DFT results

According to PBE, L12 Pt3Sn (Pm-3m) has a frequency of the lowest Γ-point optical mode (negative values denote imaginary frequencies) of 82.64 cm-1.